According to WC, Sr2MgZnP2F2 (P-4m2, #115) (1/1 SL) has an E_form of -2.01 eV atom⁻¹.